Calculations on Pt1 S4 Ti1 (space group No. 10) with r2SCAN+rVV10 yield a magnetic moment per atom of 0.00 μB/atom.
With DFT (r2SCAN), we obtain for C1 Hf2 Os1 (space group No. 166) a V/N of 15.2 Å³/atom.
With DFT (r2SCAN), we obtain for Na1 Se4 Ti1(1 1 0) (space group No. 14) a r2SCAN energy change on adsorption of H2 without dissociation of -0.09 eV.
With HSEsol, we obtain for Al4 N5 Sc1 (space group No. 160) a V/N of 10.6 Å³/atom.
With hybrid DFT (HSE06), we obtain for In4GaAs5 (space group I-4) a theoretical energy band gap of 0.58 eV. In the lab, Ga0.2In0.8As (alloy, F-43m) shows a band gap of 0.51 eV (film, 300 K, direct; epitaxial single crystal on (100) GaAs, n = 1e17-1e18 cm-3, electroreflectance).
With DFT (r2SCAN), we obtain for Ag1 Rb1 S2 Se1 Zr1 (space group No. 62) a bulk modulus B of 35 GPa.
With r2SCAN+rVV10, we obtain for Au2 Cs1 Ga4 Ru2 (space group No. 139) a V/N of 20.6 Å³/atom.
With DFT (r2SCAN), we obtain for LiBaAl3N4 (space group P42/m) an E_compound − E_competing phases of 38 meV per atom.